Simulation summary

formula, space group, system, functional, net moment [μB per atom], observed
Ni4Rh, "I4/m, no. 87", -, DFT (LDA), 0.63, -
MnCuCo4Sn2, P4/mmm, +1.5% biaxial strain in the (001) plane, DFT (LDA), 0.62, -
MnCu2B4, Immm, -, DFT-HSE06, 0.45, -
L12-ordered Fe3Pt, -, "biaxial ε∥ = +1%, (111) plane", OFR2, 2.17, "unstrained Fe3Pt (Cu3Au (L1_2) type, ordered, Pm-3m): saturation moment per atom = 2.2 μB (extrapolated to 0 K, magnetization)"